compound	system	theory	remark	result
short-circuited Ru(0001)/Hf0.5Zr0.5O2(111)/Ru(0001) capacitor with a polar Pca2_1 film	6 cation planes thick, ordered alloy, hcp Ru strained to fit the film, abrupt single-domain model, polarization counted from cubic fluorite, with Sc in place of all the outermost cations and 1/2 O removed for each outermost cation at its top interface, at the bottom electrode	r2SCAN+rVV10	this method missed its lab check; includes any change in the interface's bonding	change in the electron barrier on polarization switching (pointing away from the electrode minus toward it) -0.18 eV; effective screening length -0.025 Å
a shorted capacitor of tetragonal (P4mm) PbTiO3 (001) between Al(001) electrodes	16 cation planes thick, ending in TiO2 below and PbO above, fcc Al strained to fit the film, abrupt single-domain model, at the bottom electrode	spin-polarized r2SCAN+rVV10 on geometries relaxed without spin	the same calculation in r2SCAN+rVV10 missed its lab check; carriers spilled into the film in r2SCAN+rVV10, so barriers and fields reflect a pinned band edge, not the interface; an electrode reconstructed; sensitive to the k-mesh; includes any change in the interface's bonding	change in the electron barrier on polarization switching (pointing away from the electrode minus toward it) 0.30 eV
short-circuited Ru(0001)/HfO2(111)/Ru(0001) capacitor with a polar Pca2_1 film	8 cation layers, hexagonal close-packed Ru strained into lattice match with the film, sharp-interface monodomain model, P relative to Fm-3m fluorite	r2SCAN+rVV10	this method missed its lab check; includes any change in the interface's bonding	change in the electron barrier on polarization switching (pointing away from the electrode minus toward it) -0.24 eV; effective screening length -0.031 Å
a shorted capacitor of wurtzite Ga0.67Sc0.33N (0001) between C-ended TiC(111) electrodes	8 cation planes thick, ordered alloy with zigzag chains of the rarer cation, rock-salt TiC strained to fit the film, single domain	PBEsol with a finer k-mesh on r2SCAN+rVV10 geometries	the same calculation in r2SCAN+rVV10 missed its lab check; the electrode is strained by up to 6.3%; an electrode reconstructed; an interface reacted; includes any change in the interface's bonding	change in the electron barrier on polarization switching (pointing away from the electrode minus toward it) -0.13 eV
short-circuited W(110)/Hf0.5Zr0.5O2(001)/W(110) capacitor with a polar Pca2_1 film	8 cation planes thick, ordered alloy, bcc W strained to fit the film, single domain, polarization counted from cubic fluorite, with Si in place of all the outermost cations at its top interface, at the bottom electrode	TASK on r2SCAN+rVV10 geometries	the same calculation in r2SCAN+rVV10 missed its lab check; an interface reacted; includes any change in the interface's bonding	change in the electron barrier on polarization switching (pointing away from the electrode minus toward it) -0.63 eV
MFM capacitor at 0 V (ferroelectric: tetragonal P4mm PbTiO3 (001), both electrodes: Pt (001))	17 cation planes thick, ending in PbO, fcc Pt strained to fit the film, abrupt single-domain model, with Ba in place of all the outermost cations at its top interface, at the top electrode	r2SCAN+rVV10	this method missed its lab check; carriers spilled into the film in r2SCAN+rVV10, so barriers and fields reflect a pinned band edge, not the interface; includes any change in the interface's bonding	change in the electron barrier on polarization switching (pointing away from the electrode minus toward it) 1.63 eV; effective screening length 0.094 Å
wurtzite Al0.86Sc0.14N(0001) film sandwiched between Nb-terminated NbN(111) electrodes under short-circuit conditions	8 cation layers thick, ordered alloy with minority cations in zigzag chains, rock-salt NbN strained to match the film, abrupt interfaces, single domain	TASK on r2SCAN+rVV10 geometries	the same calculation in r2SCAN+rVV10 missed its lab check; includes any change in the interface's bonding	change in the electron barrier on polarization switching (pointing away from the electrode minus toward it) -1.15 eV
wurtzite Al0.67Sc0.33N(0001) film sandwiched between Ti-terminated TiN(111) electrodes under short-circuit conditions	8 cation planes thick, ordered alloy with zigzag chains of the rarer cation, rock-salt TiN strained to fit the film, single domain, with 1/3 F added for each outermost cation at its top interface, at the top electrode	TASK on r2SCAN+rVV10 geometries	the same calculation in r2SCAN+rVV10 missed its lab check; the electrode is strained by up to 5.6%; an interface reacted; a band edge is near the Fermi level in r2SCAN+rVV10, so carriers may spill into the film; includes any change in the interface's bonding	change in the electron barrier on polarization switching (pointing away from the electrode minus toward it) -1.00 eV
a shorted capacitor of polar (Pca21) Hf0.5Zr0.5O2 (111) between Rh(111) electrodes	6 cation planes thick, ordered alloy, fcc Rh strained to fit the film, abrupt single-domain model, polarization counted from cubic fluorite, with 1/2 O removed and 1/2 N added for each outermost cation at its top interface, at the bottom electrode	r2SCAN+rVV10	this method missed its lab check; includes any change in the interface's bonding	change in the electron barrier on polarization switching (pointing away from the electrode minus toward it) -0.19 eV; effective screening length -0.026 Å
polar o-phase (Pca21) Hf0.5Zr0.5O2 (111) layer between two grounded Pt (111) contacts	6 cation planes thick, ordered alloy, fcc Pt strained to fit the film, abrupt single-domain model, polarization counted from cubic fluorite, with 1/2 O removed and 1/2 N added for each outermost cation at its top interface, at the top electrode	r2SCAN+rVV10	this method missed its lab check; an electrode reconstructed; includes any change in the interface's bonding	change in the electron barrier on polarization switching (pointing away from the electrode minus toward it) -0.12 eV; effective screening length -0.017 Å
Pt(111)/w-Al0.67Sc0.33N(0001)/Pt(111) capacitor in short circuit	8 cation planes thick, ordered alloy with zigzag chains of the rarer cation, fcc Pt strained to fit the film, abrupt single-domain model, with Mo in place of the metal of the electrode's first plane at its top interface, at the top electrode	LDA on r2SCAN+rVV10 geometries	the same calculation in r2SCAN+rVV10 missed its lab check; an electrode reconstructed; includes any change in the interface's bonding	change in the electron barrier on polarization switching (pointing away from the electrode minus toward it) -0.61 eV
a shorted capacitor of wurtzite ZnO (0001) between W(110) electrodes	8 cation planes thick, bcc W strained to fit the film, single domain	PBEsol with a finer k-mesh on r2SCAN+rVV10 geometries	the same calculation in r2SCAN+rVV10 missed its lab check; an interface reacted; sensitive to the k-mesh; a band edge is near the Fermi level in r2SCAN+rVV10, so carriers may spill into the film; includes any change in the interface's bonding	change in the electron barrier on polarization switching (pointing away from the electrode minus toward it) -0.25 eV
a shorted capacitor of polar (Pca21) Hf0.5Zr0.5O2 (001) between C-ended TiC(111) electrodes	8 cation planes thick, ordered alloy, rock-salt TiC strained to fit the film, single domain, polarization counted from cubic fluorite	RPBE on r2SCAN+rVV10 geometries	the same calculation in r2SCAN+rVV10 missed its lab check; an electrode reconstructed; an interface reacted; includes any change in the interface's bonding	change in the electron barrier on polarization switching (pointing away from the electrode minus toward it) -0.48 eV
a shorted capacitor of polar (Pca21) Hf0.5Zr0.5O2 (001) between Mo(110) electrodes	8 cation planes thick, ordered alloy, bcc Mo strained to fit the film, abrupt single-domain model, polarization counted from cubic fluorite, with 1/2 H added for each outermost cation at its top interface, at the bottom electrode	RPBE on r2SCAN+rVV10 geometries	the same calculation in r2SCAN+rVV10 missed its lab check; includes any change in the interface's bonding	change in the electron barrier on polarization switching (pointing away from the electrode minus toward it) 0.12 eV
a shorted capacitor of polar (Pca21) HfO2 (001) between Ti-ended TiN(111) electrodes	8 cation planes thick, rock-salt TiN strained to fit the film, abrupt single-domain model, polarization counted from cubic fluorite, with 1/2 O removed and 1/2 F added for each outermost cation at its top interface, at the top electrode	spin-polarized r2SCAN+rVV10 on geometries relaxed without spin	the same calculation in r2SCAN+rVV10 missed its lab check; includes any change in the interface's bonding	change in the electron barrier on polarization switching (pointing away from the electrode minus toward it) 0.37 eV
slab of hexagonal wurtzite Al0.86Sc0.14N(0001) in contact on both sides with the W-terminated surface of short-circuited WN(0001) electrodes	8-cation-layer monodomain film, minority cations ordered in zigzag chains, sharp interfaces, NiAs-structure WN electrodes strained to the film lattice	r2SCAN+rVV10	this method missed its lab check; includes any change in the interface's bonding	change in the electron barrier on polarization switching (pointing away from the electrode minus toward it) -0.76 eV; effective screening length -0.026 Å